First-principles data

r²SCAN on HSE06 geometries run on AlN, yttrium incorporated on the aluminum sublattice complexed with a vacant nitrogen site, charge -1, spin 1, about Cs symmetry, nucleus: N with 4 Al at 1.86 to 1.95 Å, 3.65 Å from the atom with the most spin, mean of 2 alike (remark: the ground state is unsure; in a test radical the isotropic part was over 25% off the all-electron value) finished: a_iso(¹⁴N) = 14.2 MHz, ¹⁴N anisotropic hyperfine constant b (A∥ = a + 2b) = 1.35 MHz